Formula	Space group	Method	c$_{13}$ [GPa]	c$_{33}$ [GPa]	c$_{44}$ [GPa]	VRH Poisson's ratio	Polycrystalline P-wave velocity [km/s]	Speed of sound (shear waves, polycrystal) [km/s]
ordered LaCd$_{0.5}$Zn$_{0.5}$PO	P-4m2	DFT (PBEsol)	46.91	99.34	29.20	0.280	4.593	2.539
Sr2CdZnO2S2	P3m1	DFT (r2SCAN)	46.92	91.85	31.08	0.307	4.824	2.548